Simulation summary

When a free-standing (110) film of 8 cation layers cut from polar orthorhombic (Pca21) HfO2 (polar axis c, with 1 × (O replaced by 2 Cl) on each face per 36 Å² cell) is calculated with r²SCAN+rVV10 (remark: not checked against measurements), the surface energy γ (mean of both faces, relative to the crystal and free HCl and H2O at 0 K) is 0.82 J m-2, the relative energy ΔE with the bulk m-phase (P21/c) and isolated HCl and H2O at 0 K as reference states is 279.2 meV per cation, the E_rel of the parent crystal (reference: bulk monoclinic P21/c) is 44.8 meV per cation, the total-energy change per oxygen atom of the bare film replaced by 2 Cl, with uptake of HCl and release of H2O (exothermic if negative) is -2.847 eV, the absolute electrostatic potential energy difference between the vacuum regions on either side of the slab is 0.00 eV and the Δ(E_vac − E_VBM) relative to the bare film (bulk VBM, mean of the two faces) is 2.65 eV.

When a freestanding ZrO2 membrane with (010) faces and 7 cation layers, derived from the polar oIII polymorph (Pca2_1) (polar along c, both faces bare) is calculated with r²SCAN+rVV10 (remark: not checked against measurements), the surface energy γ (mean of both faces) is 2.14 J m-2, the energy above the bulk monoclinic (P21/c) polymorph is 546.1 meV per cation, the E_rel of the parent crystal (reference: bulk monoclinic P21/c) is 34.8 meV per cation and the absolute electrostatic potential energy difference between the vacuum regions on either side of the slab is 0.14 eV.

When a free-standing (110) film of 8 cation layers cut from polar orthorhombic (Pca21) Hf0.5Zr0.5O2 (polar axis c, Hf and Zr in alternate planes, bare) is calculated with r²SCAN on r²SCAN+rVV10 geometries (remark: not checked against measurements), the surface energy γ (mean of both faces) is 1.72 J m-2, the energy above the bulk monoclinic (P21/c) polymorph is 550.0 meV per cation, the E_rel of the parent crystal (reference: bulk monoclinic P21/c) is 55.3 meV per cation and the absolute electrostatic potential energy difference between the vacuum regions on either side of the slab is 0.00 eV.